Computed values

Q: What does PBEsol give for a neutral cobalt vacancy defect in CoK$_{5}$SeO$_{2}$ (P4/mmm) (36-atom cell, from the pure elements)?
A: The formation energy E$_{f}$ is 1.91 eV.

Task: estimate the HSE06 result for AuAgSrSiTe$_{3}$Se (P1).
Answer: formation energy per atom -0.64 eV/atom

Q: What does HSE06 give for the (010) surface of Na2AuCoO4 (Amm2) (7.2 Å film) (remark: not the ground state)?
A: The calculated E$_{gap}$ is 2.84 eV.

Q: What does r2SCAN+SOC give for Ir$_{2}$Ru$_{3}$Sc$_{6}$ (Immm)?
A: The formation energy per atom is -0.72 eV/atom.

Task: estimate the LDA result for the (110) SnCsS$_{3}$ surface (P$\bar{1}$) (14.4 Å film).
Answer: ionisation energy 5.36 eV

Task: estimate the PBEsol result for substitutional ruthenium on the vanadium site (7-fold site) in V$_{5}$S$_{4}$ (I4/m) (6.67% Ru).
Answer: near-Fermi-level density of states (DOS, window half-width ≈ 0.4 eV) 0.622 states/eV per atom

Q: What does HSE06 give for a neutral Cu-on-Au antisite (next to 1 Cu, 4 In and 3 Sn) in Au2CuIn2Sn (R3m) (24-atom cell)?
A: The near-Fermi-level density of states (DOS, window half-width ≈ 0.4 eV) is 0.302 states/eV per atom.

In the lab, undoped Cu2SrO2 (I41/amd) shows a band gap of 3.3 eV (298 K).
Q: What does r2SCAN+rVV10 give for substitutional rubidium on the strontium site in Cu$_{2}$SrO$_{2}$ (I4$_{1}$/amd) (1 in 6)?
A: The calculated largest gap near E$_{F}$ is 1.990 eV and the calculated HOMO-LUMO energy gap ΔE$_{HL}$ is 0.064 eV.